Calculated properties

Within transition-state theory on optB88-vdW//r2SCAN+rVV10, the reaction O-H* + Ru(EtCp)2 → O-Ru(EtCp)* + EtCpH (Ru(EtCp)2 = bis(ethylcyclopentadienyl)ruthenium) at a full inhibitor layer of acetylacetone (enol) (bound by Hacac + OH* → C5H7O2* + H2O; 3.6 per nm²), less one molecule per cell, on a-Al2O3 slab with 7.2 surface OH per nm² (lateral cell area 1.11 nm², under 10 Pa of gas) (remark: not checked against measurements; an unconfirmed saddle; one patch of a glass that a learned potential made; the separated products may be too high; the slab has a lower form; with estimated vibrations) is found to have a log10(r_net / s⁻¹) per site at 150 °C, competing reactions neglected of -24.3, a log10(r_net / s⁻¹) per site at 250 °C, competing reactions neglected of -20.0 and a log10(r_net / s⁻¹) per site at 350 °C, competing reactions neglected of -17.2.
Within DFT (r2SCAN), a Si substitutional on N in wurtzite GaN (total magnetic moment 1 μB for q = +4 and 0 μB for q = +3, metastable configuration at q = +4) (remark: it has rearranged away from the named sites; one charge is never the lowest (negative U); the same atoms are lower as another defect; an unsure charge correction; this method missed its lab check) is found to have a transition level (4+/3+) above Ev of 0.14 eV and a transition level (4+/3+) below Ec of 2.23 eV.
Within rev-vdW-DF2//PBE0-D3(BJ), the gas-phase reaction Al(C2H5)2(dmap) → Al(CH3N(CH2)CH2CH(CH3)O)(C2H5) + C2H6 (dmap: 1-dimethylamino-2-propoxide) (remark: the same calculation in ωB97M-V missed its lab check on main-group barriers) is found to have an enthalpy barrier at 298 K for one step of 201.3 kJ mol⁻¹.
the dissociation of adsorbed CCHCHCHCO into adsorbed CCHCHCHC and O on Ni(111) was studied in optB88-vdW//rev-vdW-DF2 (remark: not checked against measurements), where its energy change of the surface reaction, each species adsorbed on its own equals -0.76 eV.
Within r2SCAN+rVV10, Ta(NtBu)(NEt2)3 adsorbed on bare cubic TaN(100), distorted (intact molecule, surface coverage 0.43 nm^-2) (remark: the thin slab distorts; the surface is metastable, as it has a lower form) is found to have a Bader charge on the adsorbate (net, positive for electron loss) of -0.48 e and a work function change upon adsorption of -0.89 eV.
Within transition-state theory on CCSD(T)//PBE0-D3(BJ), the gas-phase reaction AlH2Et → AlH3 + C2H4 (remark: not checked against measurements) is found to have a common logarithm of the unimolecular rate coefficient in the high-pressure limit (s⁻¹), 200 °C of -1.6, a common logarithm of the unimolecular rate coefficient in the high-pressure limit (s⁻¹), 300 °C of 0.9 and a common logarithm of the unimolecular rate coefficient in the high-pressure limit (s⁻¹), 400 °C of 2.6.
Within hybrid DFT (HSE06), an In-vacancy complex (In_{Si}–Vac_{Si}) in diamond cubic Si (charge 0, spin 1/2, about C2h symmetry, nucleus: Si with 3 Si at 2.34 to 2.39 Å and 1 In at 2.86 Å, 3.81 Å from the atom with the most spin, mean of 4 alike) (remark: sensitive to the k-mesh; rough, as it's sensitive to the k-mesh; the isotropic part lacks core polarization) is found to have a ²⁹Si Fermi contact term of -44.4 MHz and a ²⁹Si anisotropic hyperfine parameter b (with A∥ = a + 2b) of -6.42 MHz.
Within hybrid DFT (HSE06), O vacancy in the vicinity of the a-InGaZn4O7/a-HfO2 interface (0.2 Å into the amorphous HfO2 from interface 1, total charge 0, reaction: the O vacancy + H2 → 2 H on its cations) (remark: one path at one site in one model; more than one step, with one saddle converged; not checked against measurements) is found to have an ETS − E(site⁰) − E(H2, gas) of 1.00 eV.
Within DFT (r2SCAN), a Ni substitutional on Si in 4H-CSi (at a hexagonal (h) Si lattice site, total spin moment 1 μB in the +1 charge state and 2 μB in the 0 charge state) (remark: this method missed its lab check) is found to have a donor level (+/0) above Ev of 0.32 eV and a donor level (+/0) below Ec of 2.29 eV.
Within DFT (r2SCAN), a Ga atom (with a share of the trapped electrons; neighbours O at 1.87, 1.91 and 1.91 Å; nearest metal In at 2.88 Å; 1.59 Å from the defect) at an O vacancy (charge 0; the missing O was bonded to 2 In, 1 Ga and 1 Zn; nearest metals Ga at 1.6 Å, In at 1.9 Å, Zn at 2.0 Å, In at 2.3 Å and In at 3.6 Å) in amorphous InGaZnO4 quenched at 270 K/ps (remark: such values missed their lab check; a learned potential made the glass) is found to have a C_Q(⁷¹Ga) of 13.9 MHz and a quadrupolar asymmetry of 0.59.
Within rev-vdW-DF2//r2SCAN+rVV10, tetrakis(dimethylamido)hafnium adsorbed on a full inhibitor layer of butanoic acid (bound by nPrCOOH + NH2* → C4H7O2* + NH3; 4.3 per nm²), less one molecule per cell, on amorphous Si3N4 with surface densities of 4.3 NH2 and 4.3 NH per nm² (A = 1.16 nm² per cell) (remark: not checked against measurements; one patch of a glass that a learned potential made; the slab has a lower form) is found to have an E_ads of the molecule (negative = bound) of -0.67 eV.
Within TASK on r2SCAN geometries, heavily gallium-doped ZnO (P63mc, 6.25% of the zinc replaced, 2.6×10²¹ dopant atoms/cm³) (periodically doped with neutral impurities, r2SCAN cell parameters from before doping, excluding SOC) (remark: not checked against measurements) is found to have a doping-induced shift of the lowest sublevel of the split valence band edge of -0.609 eV, a Bloch spectral weight of the lowest level of the split VBM of 9 %, a shift caused by doping in the second lowest of the levels split from the top of the valence band of -0.033 eV and a spectral weight of the second-lowest VBM-derived level of 80 %.
A Ga atom (bonded to 5 O at 1.82 to 2.13 Å) in a-In-Ga-O (cation ratio In:Ga = 1:1) (non-defective cell, melt-quench realization 1) was studied in HSE06 on r2SCAN geometries (remark: such values missed their lab check; a learned potential made the glass), where its C_Q(⁷¹Ga) equals 17.7 MHz.
Within DFT (r2SCAN), interstitial hydrogen in amorphous indium gallium zinc oxide (In:Ga:Zn = 1:1:4) (charge state q = -1, hydrogen forming 1.83 and 2.06 Å bonds to In and a bond of 2.16 Å to Zn, with its nearest O at 2.34 Å) (remark: a learned potential made the glass; this method's wavenumbers just missed their lab check) is found to have a top harmonic frequency among the H vibrations of 1494 cm^-1 and a Bader charge of the hydrogen atom of -0.46 e.
thermal ALD of Al3Ta on Al-terminated Al3Ta(110) from Ta(N(CH3)2)5, then Al(CH3)3, then H2 (doses: 10 Pa for 2 s then 100 Pa for 10 s then 100 Pa for 10 s, with 5 s purges) was studied in a mean-field microkinetic model on rev-vdW-DF2 (worse than guessing on published processes) (remark: this model missed its lab check; the model has no sink for the precursor's carbon, so any that stays limits growth; saturation is unsure, as dense layers rebuild the surface; no growth of Al3Ta, with solid TaC favoured; that may be false, as this functional puts deposition too far uphill; not yet steady), where its net growth per cycle (GPC) of Al at 200 °C equals -0.011 atoms/nm² and its net growth per cycle (GPC) of Ta at 200 °C equals 0.00 atoms/nm².
the gas-phase ion-pair formation e⁻ + HfMeF → HfF⁺ + CH3⁻ + e⁻ was studied in CCSD(T)//ωB97X-D3(BJ) (remark: not checked against measurements; the spin-orbit correction may lower a closed shell slightly too much), where its thermochemical onset at 0 K equals 10.10 eV.
Within r2SCAN+rVV10, the reaction C2H4(g) → C2H4* (addition to dangling bonds; one C atom bonds to each site) at the two atoms of one dimer (bare Ge and bare Ge) on clean Si(001)-2×1 (2.36 nm² cell) is found to have a ZPE correction to the activation barrier, relative to the adsorbed state of -0.02 eV, a zero-point correction to ETS, with the separated reactants as the zero of energy of 0.05 eV, a ZPE correction to the adsorption energy of the unreacted adsorbed state of 0.07 eV and a zero-point vibrational energy (ZPVE) correction to the reaction energy of the product relative to the separated reactants of 0.10 eV.
Within ωB97M-V/C-PCM//B3LYP-D4, the Ge–H bond-breaking reaction between the HF2⁻ anion and the Ge model cluster Ge(GeH3)(OH)2-H with water as solvent (1 M etchant, 3 more waters treated explicitly, associative channel) (remark: this method missed its lab check; the change with temperature is unreliable; ωB97M-V's barriers for Ge and SiGe are far above those from measured etch rates) is found to have a per-bond log10 TST rate (rate in s⁻¹) for 1 M etchant at T = 80 °C of -5.0.
Within rev-vdW-DF2, the dissociation of cyclo[CH(SiI3)CHCHCHCH]* into cyclo[CH(SiI2)CHCHCHCH]* and I* on the Si-terminated PtSi(011) surface (axes b < a < c) (remark: not checked against measurements) is found to have an energy change of the surface reaction, each species adsorbed on its own of -1.23 eV.
Within ωB97M-V//ωB97X-D3(BJ), the gas-phase dissociative electron attachment e⁻ + HfEtCl2 → HfEtCl + Cl⁻ (remark: not checked against measurements; the spin-orbit correction may lower a closed shell slightly too much) is found to have a thermochemical onset at 0 K of 1.55 eV.
Within r2SCAN+rVV10, SrHfO3 (perovskite, 8 f.u.) with La-for-Sr substitution (×2) and Sr vacancy (×1) (most stable configuration found, stress-free, Pm symmetry) (remark: not checked against measurements) is found to have an average La bond length of 2.600 angstrom, a d_min of La bonds of 2.440 angstrom, an ECN of La of 8.5, a largest La displacement magnitude u_max from ideal positions of 0.20 angstrom, an average Sr bond length of 2.675 angstrom and a d_min of Sr bonds of 2.484 angstrom.
Zn at an interstitial site in Al7BN8 (No. 8) (atomically ordered alloy) was studied in r2SCAN with HSE06 band edges (remark: a lower state may be missing; the guest may have taken a host atom's site; such peaks were too low in GaN), where its PL peak position for radiative hole capture by the +1 charge state equals 1.48 eV.
Within DFT-PBEsol, a (111) superlattice of perovskite SrTiO3 and SrSnO3 (2 and 2 cation planes in turn, stress-free, space group Pc, pseudocubic axes a ≤ b ≤ c, single domain at 0 K and fixed strain) (remark: the same calculation in r2SCAN+rVV10 missed its lab check; omits the quantum motion that keeps real SrTiO3 non-polar) is found to have a mean out-of-plane relative permittivity over a field sweep of ±1 MV cm⁻¹ of 36.4, a polarization induced by 1 MV/cm (normal to the layers, in the stiffer sense) of 3.10 μC/cm², an energy density stored at 1 MV/cm (normal to the layers, in the stiffer sense) of 1.55 J/cm³, a polarization induced by 1 MV/cm (normal to the layers, in the softer sense) of 3.16 μC/cm² and an energy density stored at 1 MV/cm (normal to the layers, in the softer sense) of 1.58 J/cm³.
wurtzite ZnS with Mg on 8.33% of the cation sites (stress-free, one quasi-random Zn44Mg4S48 cell) was studied in r2SCAN+rVV10, where its crystallographic density equals 3.979 g/cm^3, its effective polar phonon frequency perpendicular to c equals 286 cm^-1 and its effective IR-active phonon frequency for E ∥ c equals 282 cm^-1.
Within r2SCAN+rVV10, a free-standing (001) film of 2 cation layers cut from antipolar orthorhombic (Pbca) ZrO2 (indexed on a 10.1 × 5.3 × 5.1 Å cell, bare) (remark: not checked against measurements; the film left that phase as it relaxed, and what it became depends on the search; the k-mesh can miss a band edge) is found to have an energy from the valence band maximum to the vacuum level (average of both surfaces) of 7.51 eV, an electron affinity averaged over both surfaces of 3.12 eV and a theoretical band gap (counting any surface states) of 4.39 eV.
Within DFT-PBEsol, one Cu adatom on Cu(100) with substitutional Si at x = 0.25 in the first atomic layer (remark: the same calculation in r2SCAN+rVV10 missed its lab check on metal adatoms; the added element's arrangement is assumed) is found to have an adatom binding energy relative to the free atom (negative = bound) of -3.375 eV.
wurtzite GaN with Ca on 16.7% of the cation sites and Hf on 16.7% of the cation sites ((0001) film at -2% biaxial strain, one quasi-random Ga32Ca8Hf8N48 cell) was studied in DFT-PBEsol (remark: not checked against measurements), where its static dielectric constant perpendicular to c at fixed strain equals 11.41 and its low-frequency dielectric constant for E ∥ c, clamped cell equals 13.25.
Within RPBE//r2SCAN+rVV10, H2 adsorbed on a full inhibitor layer of acetylacetone (enol) (bound by Hacac → C5H7O2* + ½ H2; 3.3 per nm²) on bare Mo(110) (1.54 nm² cell) (remark: r2SCAN+rVV10 missed its lab check on layers' densities and losses) is found to have an E_ads of the molecule (negative = bound) of 0.04 eV.
Within HSE06 + transition-state theory with a kT/h prefactor, a Si dangling bond (backed by three O) near the interface of SiO2 on Si(001) under 1.5% biaxial tension (3.6 Å into the amorphous SiO2 from interface 2, total charge 0, reaction: Si• + H2 → Si-H + H) (remark: one path at one site in one model; this method missed its lab check) is found to have a log10 of the ZPE-corrected forward rate constant in s⁻¹ at 125 °C of 8.5 and a log10 of the ZPE-corrected forward rate constant in s⁻¹ at 400 °C of 10.5.
Within optB86b-vdW on r2SCAN geometries, Rh migration by the vacancy mechanism in NiAl (Pm-3m) (on Al's site, paired with a vacancy of Al) (remark: not checked against measurements; a lower, disordered structure isn't counted; an upper bound; activation energies built on it missed their lab check) is found to have a migration energy for three-dimensional diffusion of 2.08 eV and a highest transition-state energy among the impurity hops, referenced to the ground-state impurity–vacancy complex of 1.05 eV.
oxygen vacancy (V_O) in amorphous indium gallium zinc oxide with In:Ga:Zn = 3:2:1 (174-atom cell, configuration 8, Fermi energy at the conduction band edge, ½O2 reference) was studied in HSE06 (relaxed in HSE06) (remark: a learned potential made the glass; not checked against measurements), where its formation energy at the most stable site in charge state +2 equals 2.22 eV and its formation energy at the most stable site in charge state 0 equals 2.07 eV.
Within r2SCAN+rVV10, a free-standing wurtzite (P6_3mc) ZnO(10-10) slab with 6 cation layers (2 by 1 cell, top and bottom faces each with 1 × (peroxidic O added) per 34 Å² cell) (remark: the same calculation in HSE06 missed its lab check; the k-mesh can miss a band edge) is found to have a bulk-referenced ionization potential (average of the two surfaces) of 7.21 eV.